Simulation summary

When Ag on the In site (AgIn) in c-In2O3 (charge +1, spin 1/2, on the In site with 6 O at a mean 2.18 Å, about Ci symmetry, nucleus: In with 6 O at 2.12 to 2.26 Å, 3.37 Å from the atom with the most spin, mean of 2 alike) is calculated with PBEsol on HSE06 geometries (remark: the isotropic part lacks core polarization), the isotropic ¹¹⁵In hyperfine coupling a is -42.6 MHz and the axial ¹¹⁵In hyperfine coupling b (A∥ = a + 2b) is 0.83 MHz.

We ran DD-PBE0 on HSE06 geometries on vanadium on the Ga site in InGaZnO4 (P2/m, No. 10) (Ga and Zn ordered in rows, charge 0, spin 1, about Cs symmetry, nucleus: In with 6 O at 2.16 to 2.23 Å, 3.64 Å from the atom with the most spin) (remark: the isotropic part lacks core polarization) and found that its isotropic ¹¹⁵In hyperfine coupling a is 18.6 MHz and its axial ¹¹⁵In hyperfine coupling b (A∥ = a + 2b) is 0.83 MHz.

When a pair made of In on the Ga site and the N vacancy (InGa–VN) in wurtzite GaN (charge +2, spin 1/2, about Cs symmetry, nucleus: In with 3 N at 2.10 to 2.11 Å, part of the defect and with the most spin) is calculated with HSE06 hybrid DFT (remark: the isotropic part lacks core polarization), the isotropic ¹¹⁵In hyperfine coupling a is 712 MHz and the axial ¹¹⁵In hyperfine coupling b (A∥ = a + 2b) is 95.4 MHz.

We ran PBEsol on HSE06 geometries on an In-on-P antisite (InP) in zinc-blende InP (F-43m, No. 216) (charge 0, spin 1, about C3v symmetry, nucleus: In with 4 In at 2.65 to 2.79 Å, part of the defect and with the most spin) (remark: the isotropic part lacks core polarization) and found that its isotropic ¹¹⁵In hyperfine coupling a is -63.6 MHz and its axial ¹¹⁵In hyperfine coupling b (A∥ = a + 2b) is -62.1 MHz.